crystal	symmetry	functional	maximum dynamically screened moment of a d shell in the paramagnetic state [Bohr magnetons]	max. instantaneous d moment [Bohr magnetons]	ratio of the quasiparticle effective mass to the band mass
NiScC2	No. 38	PBEsol+DMFT	0.015	1.052	1.066